DFT results

When the band of the bend of GeH bonded to three Si (2 modes per cell) at the reacting site after the step AsH3(g) → AsH2* + H* (at neighbouring atoms of two dimers in one row (bare Ge and bare Ge)) on bare Si(001)-2×1 (cell area 2.4 nm²) is calculated with DFT (PBEsol) (remark: the product may have lower forms), the intensity-weighted mean harmonic frequency is 531 cm-1.
When the band of the Hf-N stretch of N bonded to two C and Hf (mixed with the rock of CH3 bonded to N; one mode per cell) at the reacting site after the step O-Hf(C5H5)(NMe2)2* → O-HfH(C5H5)(NMe2)* + MeN=CH2 (earlier: HfCp(NMe2)3 binds at O-H and loses NMe2 as HNMe2) on alpha-cristobalite SiO₂ (101) surface carrying 4.9 × 10¹⁴ single silanols/cm² (cell area 1.6 nm²) is calculated with DFT (PBEsol) (remark: such values missed their lab check in r2SCAN+rVV10; the product may have lower forms), the harmonic frequency ω is 527 cm-1.